First-principles data

At the DFT (r2SCAN) level, BaBiF7 (Pa-3, No. 205) shows an average frequency weighted by the Ba partial VDOS of 89 cm-1, an average frequency weighted by the Bi partial VDOS of 163 cm-1 and an average frequency weighted by the F partial VDOS of 292 cm-1.
According to r²SCAN+rVV10, UCl3·6H2O (P2/c, No. 13) has an average frequency weighted by the U partial VDOS of 89 cm-1, an average frequency weighted by the O partial VDOS of 386 cm-1, an average frequency weighted by the H partial VDOS of 1629 cm-1 and an average frequency weighted by the Cl partial VDOS of 136 cm-1.
At the DFT (r2SCAN) level, rhombohedral holmium oxide fluoride shows an average frequency weighted by the Ho partial VDOS of 145 cm-1, an average frequency weighted by the O partial VDOS of 447 cm-1 and an average frequency weighted by the F partial VDOS of 292 cm-1.
At the DFT (r2SCAN) level, α-Zn3(PO4)2 (C2/c) shows an average frequency weighted by the Zn partial VDOS of 183 cm-1, an average frequency weighted by the P partial VDOS of 644 cm-1 and an average frequency weighted by the O partial VDOS of 519 cm-1.
At the r²SCAN+rVV10 level, Sr2As (I4/mmm, No. 139) shows an average frequency weighted by the Sr partial VDOS of 97 cm-1 and an average frequency weighted by the As partial VDOS of 109 cm-1.
At the r²SCAN+U level, Mg(VO)2(PO4)2 (C2/m, No. 12) shows an average frequency weighted by the Mg partial VDOS of 332 cm-1, an average frequency weighted by the V partial VDOS of 338 cm-1, an average frequency weighted by the P partial VDOS of 642 cm-1 and an average frequency weighted by the O partial VDOS of 516 cm-1.
At the r²SCAN+U+rVV10 level, MoF4 (P1) shows an average frequency weighted by the Mo partial VDOS of 262 cm-1 and an average frequency weighted by the F partial VDOS of 340 cm-1.
According to r²SCAN+U, manganese orthostannate (Imma, No. 74) has an average frequency weighted by the Mn partial VDOS of 196 cm-1, an average frequency weighted by the Sn partial VDOS of 206 cm-1 and an average frequency weighted by the O partial VDOS of 424 cm-1.
At the DFT (r2SCAN) level, Sr4CaF10 (I4/m) shows an average frequency weighted by the Sr partial VDOS of 152 cm-1, an average frequency weighted by the Ca partial VDOS of 208 cm-1 and an average frequency weighted by the F partial VDOS of 254 cm-1.
According to DFT (r2SCAN), MgIr2O6 (P42/mnm, No. 136) has an average frequency weighted by the Mg partial VDOS of 354 cm-1, an average frequency weighted by the Ir partial VDOS of 203 cm-1 and an average frequency weighted by the O partial VDOS of 500 cm-1.
According to DFT (r2SCAN), Ag6RuF12 (R-3, No. 148) has a phonon band center of 198 cm-1, a Debye temperature θD from the average phonon frequency of 380 K, a widest gap in the phonon density of states of 106 cm-1, an energy of zero-point lattice vibrations of 36.9 meV per atom and a specific heat at constant volume at 298 K of 0.438 J/(g K).
According to r²SCAN+rVV10, As2SO6 (P21212, No. 18) has an average frequency weighted by the As partial VDOS of 221 cm-1, an average frequency weighted by the S partial VDOS of 666 cm-1 and an average frequency weighted by the O partial VDOS of 483 cm-1.